Calculated properties

HSE06 on r2SCAN geometries run on amorphous InGaZnO4 (cooled at 270 K/ps), O atom (bonded to 3 Ga; 3.72 Å from the defect) at interstitial H (charge -1; as a hydroxyl; nearest metals Ga at 2.3 Å, Ga at 2.6 Å, In at 2.9 Å, Ga at 2.9 Å and Zn at 3.0 Å) (remark: such values missed their lab check; a learned potential made the glass; metals trap two of the electrons, and in HSE06 such forms are almost never as stable as charge +1; includes a lasting rearrangement of the glass) finished: ¹⁷O quadrupolar coupling constant C_Q = 4.72 MHz